| Crystal | Symmetry | Method | Mean surface energy of the equilibrium shape [J/m²] | Share of the equilibrium shape on its main form of face [%] | Flatness of the equilibrium shape | Elongation of the equilibrium shape | Sphericity of the equilibrium shape | Formation energy of a 5 nm particle [eV per atom] |
|---|---|---|---|---|---|---|---|---|
| Ti5O9 | Cm, #8 | r²SCAN | 0.79 | 35 | 1.73 | 1.2 | 0.83 | -3.149 |